Calculated properties

PBEsol run on ZrV2O4 in #74 finished: compression modulus = 227 GPa
PET-OMat-S (machine-learned potential) run on Ca3YAl8 in #156 finished: compression modulus = 60 GPa
rVV10 run on PbZnSSe in #186 finished: compression modulus = 40 GPa
r2SCAN run on PtTe2 in Pa-3 finished: compression modulus = 100 GPa
EAM (force field) run on Ta8Al in #139 finished: compression modulus = 166 GPa
r2SCAN run on InBiS2 in #160 finished: compression modulus = 24 GPa
PET-MAD-S 1.6 (machine-learned potential) run on LaYSeP in #160 finished: compression modulus = 71 GPa
rVV10 run on SnAs2Se4 in R-3m finished: compression modulus = 45 GPa
PBEsol run on Fe2RuIn3 in #123 finished: compression modulus = 123 GPa
PET-OMat-S (machine-learned potential) run on Ga7P4N3 in #160 finished: compression modulus = 91 GPa
r2SCAN run on Sc2PdAg in #225 finished: compression modulus = 105 GPa
PET-OMat-S (machine-learned potential) run on AgCuZnSiTe4 in I-4 finished: compression modulus = 44 GPa